{"formula": "noncentrosymmetric orthorhombic Pca2₁ polymorph of Hf0.5Zr0.5O2", "case": "film orientation (101), -2% biaxial strain, Hf16Zr16O64 simulation cell, one quasi-random structure", "xc": "HSE06 on r²SCAN+rVV10 geometries", "remark": "not checked against measurements", "calculated energy gap [eV]": 5.76}
{"formula": "ruthenium metal", "sg": "P63/mmc", "case": "biaxial tension, εxx = εyy, σzz = 0, z ⊥ (10-10)", "xc": "PBEsol", "remark": "not checked against measurements; in r2SCAN an instability sets in before the peak", "ideal biaxial strength (first maximum of the true stress) [GPa]": 46.3, "biaxial engineering strain ε_peak corresponding to the peak stress [%]": 13.1}
{"formula": "reaction 2 Ru(chd)(CO)3(g) + 3 SiH3N(CH3)2(g) → Ru2Si3(s) + 2 C6H6(g) + 3 CH3NCH2(g) + 6 CO(g) + 8 H2(g)", "case": "chd: 1,3-cyclohexadiene", "xc": "r²SCAN+rVV10//rev-vdW-DF2", "remark": "this method missed its lab check, putting depositions too far uphill", "E_elec(products) − E_elec(reactants) [eV]": 7.02, "Gibbs reaction energy at 200 °C, all gases at 1 bar each [eV]": -3.14, "Gibbs reaction energy at 300 °C, all gases at 1 bar each [eV]": -4.95, "Gibbs reaction energy at 400 °C, all gases at 1 bar each [eV]": -6.76}
{"formula": "amorphous In-Zn oxide (In:Zn = 5:1)", "case": "O atom (bonded to 3 In and 1 Zn; 2.80 Å from the defect) at an O vacancy (charge +2; the missing O was bonded to 4 In; nearest metals In at 2.1 Å, In at 2.2 Å, In at 2.4 Å, In at 2.8 Å and In at 3.6 Å)", "xc": "r2SCAN", "remark": "such values missed their lab check; a learned potential made the glass", "oxygen-17 quadrupolar coupling C_Q [MHz]": 4.92, "quadrupolar asymmetry parameter ηQ": 0.50}
{"formula": "the gas-phase reaction GeCl4 + HF → GeFCl3 + HCl", "xc": "r²SCAN-D4//PBE0-D3(BJ)", "remark": "not checked against measurements; the barrier from the reactants' complex may be much higher", "enthalpy of activation at 298 K (one step, relative to separated reactants) [kJ/mol]": 94.2}
{"formula": "gallium(III) arsenide", "sg": "F-43m", "case": "struck As lattice atom, PKA coordinated by 4 Ga, 144-atom supercell, 0 K, recoil direction [0.32 -0.48 1], 26° from the direction to a bonded neighbor, impact parameter 1.1 Å with the Ga atom 2.2 Å ahead, single trajectory, PKA energy 17.2 eV", "xc": "r²SCAN molecular dynamics", "displacement of the primary knock-on atom from its lattice site at 6.42 fs [Å]": 0.42, "displacement of the primary knock-on atom from its lattice site at 8.17 fs [Å]": 0.53, "displacement of the primary knock-on atom from its lattice site at 11.87 fs [Å]": 0.75, "displacement of the primary knock-on atom from its lattice site at 18.4 fs [Å]": 1.07, "displacement of the primary knock-on atom from its lattice site at 26.78 fs [Å]": 1.35, "displacement of the primary knock-on atom from its lattice site at 39.86 fs [Å]": 1.71}
{"formula": "gas-phase dissociative ionization e⁻ + SiF(NMe2) → Si(NMe2)⁺ + F + 2 e⁻", "xc": "PBE0-D3(BJ)//ωB97X-D3(BJ)", "remark": "not checked against measurements", "thermochemical reaction threshold ΔE(0 K) [eV]": 12.65}
{"formula": "wurtzite-type Ga0.75Sc0.25N with yttrium substituted on 8.33% of the cation sites", "case": "fully relaxed, single Ga32Sc12Y4N48 SQS, single domain", "xc": "LDA", "remark": "not checked against measurements", "piezoelectric coefficient e33 [C m⁻²]": 2.07, "piezoelectric coefficient e31 [C m⁻²]": -0.60, "piezoelectric coefficient e15 [C m⁻²]": -0.31, "effective thin-film piezoelectric coefficient e31,f [C m⁻²]": -1.76}